DFT results

Q: What does B3LYP-D4/C-PCM with no outer waters give for aqueous-phase [Ge(C6H5O3)(OH)3(H2O)] (distorted octahedral, singlet, ligand bound by 1 carbonyl O and 1 phenolic O; ligand, in any protonation state: maltolate)?
A: The Ge–O(phenolic) bond length is 1.906 angstrom, the bond length from Ge to the ligand's carbonyl O is 2.013 angstrom, the shortest Ge–O(hydroxide) distance is 1.821 angstrom, the maximum Ge–O bond length to a hydroxide ligand is 1.826 angstrom and the r(Ge–O_water) is 2.443 angstrom.